Calculated properties

Q: What does r2SCAN+rVV10 give for Zn0.67Mg0.33O in the NaCl (B1) structure containing 4.17% calcium on the metal sites (fully relaxed, single Zn30Mg16Ca2O48 SQS)?
A: The cell volume normalized per cation site is 19.31 Å³.

Q: What does r²SCAN give for H interstitial in an amorphous In-Ti mixed oxide (In:Ti = 5:1 by moles of metal) (site-averaged, EF at the CBM, relative to ½H2) (remark: a learned potential made the glass; not checked against measurements; single trapped electrons weren't searched, and may be lower in hybrids; some of its traps are shallow in r2SCAN, and may ionise in a larger cell)?
A: The energy required to form the defect in charge state -1 is 0.59 eV.

Q: What does r²SCAN give for Mn substituting for Ga in GaP (gallium phosphide) (μ_tot(q = 0) = 4 μB, μ_tot(q = -1) = 5 μB) (remark: from an extrapolated curve; such barriers missed their lab check, and real ones can be far lower)?
A: The classical thermal barrier for hole capture from the 1D configuration-coordinate model, starting charge state -1 is 0.16 eV.

Q: What does collision-limit rate theory on ωB97M-V//ωB97X-D3(BJ) give for the gas-phase formation of Sc(CH3O)2Cl and HCl from Sc(CH3O)Cl2 and CH3OH by protonolysis (remark: this method missed its lab check on rates; no saddle was found, and the real rate may be far lower; the pair may be trapped as a complex)?
A: The base-10 logarithm of an upper bound on the probability of reaction per collision (100 °C, high-pressure limit) is -4.6, the base-10 logarithm of an upper bound on the probability of reaction per collision (200 °C, high-pressure limit) is -3.8, the base-10 logarithm of an upper bound on the probability of reaction per collision (300 °C, high-pressure limit) is -3.3 and the base-10 logarithm of an upper bound on the probability of reaction per collision (400 °C, high-pressure limit) is -2.9.

Q: What does transition-state theory on HSE06-D3(BJ)//r2SCAN+rVV10 with a ωB97M-V cluster correction give for the reaction Mg-O-H* + Zr(NMe2)4 → Mg-O-Zr(NMe2)3* + HNMe2 (next cycle's ligand exchange; following O-H* + MgCp2 → O-Mg(C5H5)* + CpH and then O-Mg(C5H5)* + H2O → O-Mg(OH)* + CpH; the grafted Mg is bonded to two O and one OH of the surface) on hydroxylated α-cristobalite SiO2(101) (single silanols, 4.9 OH/nm²) (lateral cell size 1.63 nm²) (remark: r2SCAN+rVV10 missed its lab check on barriers; a barrierless path may exist; a lower path may exist; the products lie above the transition state; the starting surface has a lower form)?
A: The log10 of the rate constant (s⁻¹) for reaction from the adsorbed state at 100 °C is 7.8, the log10 of the rate constant (s⁻¹) for reaction from the adsorbed state at 200 °C is 8.8, the log10 of the rate constant (s⁻¹) for reaction from the adsorbed state at 300 °C is 9.5 and the log10 of the rate constant (s⁻¹) for reaction from the adsorbed state at 400 °C is 9.9.

Task: estimate the r²SCAN result for diffusion of the pair of substitutional Cl and a vacancy on Ni sites along the Σ5 (310)[001] symmetric tilt grain boundary in CsCl-type NiAl (remark: not checked against measurements).
Answer: ΔE_seg (reference: same defect in bulk NiAl, negative = segregation favored) -2.27 eV

Task: estimate the RPBE//rev-vdW-DF2 result for the reaction Ti(CH3)2Cp2* → Ti(CH3)Cp2* + CH3* on Si-terminated C54-TiSi2(111) precovered with 2.8 (Cp) per nm² (1.82 nm² cell) (remark: any barrier to entering the layer is left out; no saddle, and the path may rise further).
Answer: Ea,app along the proposed path (gas-phase reactant as reference) 1.03 eV

Q: What does r2SCAN with semicore states give for an O atom (bonded to 2 In and 1 Zn at 1.89 to 2.09 Å) in amorphous In-Ga-Zn oxide (In:Ga:Zn = 3:1:1) (defect-free, quenched sample 8) (remark: such values missed their lab check; a learned potential made the glass)?
A: The ¹⁷O NMR quadrupolar coupling parameter C_Q is 4.51 MHz.

Task: estimate the RPBE//rev-vdW-DF2 result for the reaction Cu(P(CH3)3)(acac)* → Cu(P(CH3)3)* + acac* on Al-terminated θ-CuAl2(001) precovered with 10.9 Al per nm² (1.83 nm² cell, acac: acetylacetonate) (remark: the surface itself rearranges; the layer rearranges into a higher form than its reference, and a lower one may exist; the saddle has no imaginary mode on a rigid slab; an earlier saddle may be higher).
Answer: reverse activation barrier from the separately adsorbed products 1.43 eV

Q: What does rev-vdW-DF2//r2SCAN+rVV10 give for the etch reaction 1/2 Y2O3(s) + 3 HCl(g) + en(g) → YCl3(en)(g) + 1.5 H2O(g) (en = ethylenediamine) of bulk Y2O3 [Ia-3] (remark: only r2SCAN+rVV10 has a lab check's verdict)?
A: The overall reaction energy, normalized per atom removed is -1.13 eV.

Task: estimate the r²SCAN result for a defect pair of Li substituting for Ga and a vacant O site in beta-gallium(III) oxide (3 Ga around the O site (mean 1.91 Å) and 6 O around the Ga site (mean 2.00 Å), M = 1 μ_B for charge -1, 0 μ_B for charge -2, charge -2 in its metastable form) (remark: one charge is never the lowest (negative U)).
Answer: mass-weighted displacement ΔQ between charge states -1 and -2 5.54 amu^½ Å and maximum atomic displacement between charge states -1 and -2 0.56 Å

Q: What does PW6B95-D3(BJ)//ωB97X-D3(BJ) give for gaseous Ir(OOH)F5 (remark: spin-contaminated; strong spin-orbit coupling is left out)?
A: The energy of the quartet relative to the doublet is 13.3 kJ/mol.